| crystal | space group | case | theory | phonon frequency below which 50% of the heat is carried [cm-1] | phonon frequency below which 90% of the heat is carried [cm-1] |
|---|---|---|---|---|---|
| Cu2Cr3HfS8 | Pmna, #53 | at T = 600 K | r2SCAN | 37 | 95 |
| MnCr2Se6 | C2/m, #12 | at T = 600 K | r²SCAN+rVV10 | 50 | 94 |
| Ca6P3N | R-3, #148 | at T = 600 K | r²SCAN+rVV10 | 48 | 138 |
| AgGaSeS | Cc | at 300 K | r2SCAN | 32 | 138 |
| Ca3Cu2Zn2P4 | P-3m1, #164 | at T = 600 K | r2SCAN | 71 | 134 |
| MnSc2VO6 | P1, #1 | at T = 600 K | r²SCAN+U | 74 | 196 |
| Nb3Te4 | P63/m | at 600 K | r²SCAN+rVV10 | 38 | 100 |
| ordered Sr0.5Ca0.5Te2 | P4/nbm, #125 | at T = 300 K | r²SCAN+rVV10 | 39 | 79 |